| Crystal | Symmetry | System | Functional | Remark | Result |
|---|---|---|---|---|---|
| gamma-TiAl | - | Cd-on-Al substitution (Cd(Al)), sublattice concentration 1/16 | TM | - | density of states within about 0.4 eV of the Fermi energy 0.900 states/eV per atom |
| triclinic SrAu3Si2 | #2 | - | OFR2 | - | density of states within about 0.4 eV of the Fermi energy 0.376 states/eV per atom |
| Sr3Sn4Sb | I4/mcm | Ba substituting for Sr (11-fold site), 1 in 12 | DFT (r2SCAN) | - | density of states within about 0.4 eV of the Fermi energy 0.468 states/eV per atom |
| monoclinic Sn5Ge4Si | #8 | Sb-on-Sn substitution (Sb(Sn)) (site 5 of 5), with 4% antimony | DFT (r2SCAN) | - | density of states within about 0.4 eV of the Fermi energy 0.137 states/eV per atom |
| pyrochlore Lu2Ru2O7 | - | Pb-on-Ru substitution (Pb(Ru)), sublattice concentration 1/8 | DFT-PBEsol | doubtful | density of states within about 0.4 eV of the Fermi energy 0.446 states/eV per atom; spin polarisation of the electronic states near the Fermi level -41.48 %; net magnetic moment of the simulation cell (spin only) 9.668 μ_B; maximum local spin moment 1.201 μ_B |
| hexagonal Ta2CrB6 | #191 | - | DFT-PBEsol | - | density of states within about 0.4 eV of the Fermi energy 0.384 states/eV per atom; spin polarisation of the electronic states near the Fermi level 29.97 %; maximum local spin moment 1.770 μ_B |
| trigonal Li2IrBr6 | #162 | - | DFT-PBEsol | - | density of states within about 0.4 eV of the Fermi energy 0.637 states/eV per atom; spin polarisation of the electronic states near the Fermi level -12.79 %; maximum local spin moment 0.331 μ_B |
| trigonal TaMoSSe3 | #156 | P-on-S substitution (P(S)) (next to 3 Mo), sublattice concentration 1/6 | HSE06+D3(BJ) | - | density of states within about 0.4 eV of the Fermi energy 0.351 states/eV per atom |
| Ni7Ag2 | P-31m | neutral Ni-on-Ag antisite, 27-atom cell | HSEsol | - | density of states within about 0.4 eV of the Fermi energy 0.290 states/eV per atom; spin polarisation of the electronic states near the Fermi level -43.23 %; net magnetic moment of the simulation cell (spin only) 19.42 μ_B; maximum local spin moment 1.044 μ_B |
| orthorhombic V3Cr5 | #65 | neutral antisite vanadium on the Cr sublattice (site 3 of 3), 32-atom supercell | N12 | - | density of states within about 0.4 eV of the Fermi energy 0.863 states/eV per atom |
| Sc10Sb3As3 | P-62m | - | r2SCAN+SOC | - | density of states within about 0.4 eV of the Fermi energy 0.745 states/eV per atom |
| tetragonal ScNi2Au | #123 | neutral Au-site vacancy (V(Au)), 32-atom supercell | hybrid DFT (HSE06) | doubtful | density of states within about 0.4 eV of the Fermi energy 0.095 states/eV per atom |
| triclinic SrPt4ZnSb | #2 | neutral interstitial Pt (Pt(i)), 42-atom supercell | DFT-PBEsol | - | density of states within about 0.4 eV of the Fermi energy 0.322 states/eV per atom |
| tetragonal Nb5Mo3 | #123 | - | hybrid DFT (HSE06) | - | density of states within about 0.4 eV of the Fermi energy 0.756 states/eV per atom |
| tetragonal La10Sn4O3 | #139 | Al-on-Sn substitution (Al(Sn)) (9-fold site), sublattice concentration 1/8 | DFT-PBEsol | - | density of states within about 0.4 eV of the Fermi energy 0.865 states/eV per atom |
| TiNb2 | I4/mmm | Hf substituting for Ti, 1 in 9 | BEEF-vdW | - | density of states within about 0.4 eV of the Fermi energy 1.620 states/eV per atom |